Computed values

[DD-PBE0 on HSE06 geometries] Ga1 N1, F_N–Mn_Ga center, charge -1, spin 5/2, about C1 symmetry, nucleus: Ga with 4 N at 1.91 to 1.96 Å, 3.19 Å from the atom with the most spin: quadrupole coupling eQVzz/h of ⁶⁹Ga = -9.28 MHz, net spin on the atom (in its Voronoi cell) = 0.008 electrons
[DD-PBE0 on HSE06 geometries] InGaZnO4 (space group P2/m), N on O's site next to N on O's site, Ga and Zn ordered in rows, charge -1, spin 1/2, on the O site with 2 Ga and 2 Zn at a mean 2.03 Å and the O site with 2 Ga and 2 Zn at a mean 2.03 Å, about C1 symmetry, nucleus: Ga with 2 N at 1.87 to 1.94 Å and 2 O at 1.90 to 1.98 Å, 1.94 Å from the atom with the most spin: quadrupole coupling eQVzz/h of ⁶⁹Ga = -40.8 MHz, net spin on the atom (in its Voronoi cell) = -0.006 electrons
[r2SCAN on HSE06 geometries] beta-Ga₂O₃, Zn_Ga–Liᵢ center, charge +1, spin 1/2, on the Ga site with 4 O at a mean 1.84 Å, about C1 symmetry, nucleus: Ga with 4 O at 1.81 to 1.90 Å, 1.9 Å from the atom with the most spin: quadrupole coupling eQVzz/h of ⁶⁹Ga = 27.2 MHz, net spin on the atom (in its Voronoi cell) = -0.004 electrons